compound	symmetry	case	theory	remark	formation energy without structural relaxation [eV]	change in total magnetic moment [Bohr magnetons]
Hf-Fe-Ir compound Hf<sub>4</sub>FeIr<sub>3</sub>	I4/mmm, No. 139	neutral vacant Hf site (Va<sub>Hf</sub>), Hf-rich growth conditions	r²SCAN	ends as Ir on Hf's site beside a vacancy of Ir	3.32	-1.9
Y-Cu compound YCu<sub>2</sub>	Imma, No. 74	neutral vacant Cu site (Va<sub>Cu</sub>), Cu-rich growth conditions	r²SCAN	-	1.07	0.0
cementite-type Cr<sub>3</sub>C	-	neutral vacant C site (Va<sub>C</sub>), C-rich growth conditions	r²SCAN	-	2.22	2.3
β1-Cu3Al	Fm-3m	neutral Al vacancy, Al-rich	r²SCAN	-	2.09	0.0